Calculations on Al$_{2}$GaZn$_{9}$ in P4/mmm, tetragonal with r2SCAN yield a resistivity times mean free path along worst axis of 7.43 ×10⁻¹⁶ Ω m².
With r2SCAN, we obtain for Ga$_{2}$IrLa$_{2}$ in C2/m, monoclinic a reflectance (450 nm) of 52 %, a reflectance (550 nm) of 51 %, a reflectance (633 nm) of 51 % and a reflectance (650 nm) of 51 %.
Calculations on Li2YScSe4 in P2/m with r2SCAN yield a volume of 22 Å³/atom.
Calculations on Be$_{2}$NaKF$_{6}$ in C2/c, monoclinic with HSE06 yield a theoretical least direct gap of 9.67 eV and a theoretical band gap with spin-orbit coupling of 9.67 eV.
Calculations on Ga$_{2}$ZnLa in Pnma, orthorhombic with r2SCAN yield a formation energy of -0.6 eV/atom.
Calculations on Nb$_{5}$Sb$_{4}$ in I4/m, tetragonal with r2SCAN yield a states at Fermi level with spin-orbit coupling of 0.45 per eV per atom.
Calculations on Au$_{2}$Na$_{4}$SbAs in Amm2, orthorhombic with r2SCAN yield a distance to the next valence band of 0.07 eV.
With r2SCAN, we obtain for Cm$_{2}$SiO$_{4}$(CO$_{3}$) in P$\bar{1}$, triclinic a volume of 12 Å³/atom.